| crystal | space group | theory | mean atomic volume [A^3/atom] |
|---|---|---|---|
| Fe4GeSi4 | No. 99 | r2SCAN | 11.1 |
| Ti2Ni3As4 | P21/m | r2SCAN+rVV10 | 14.7 |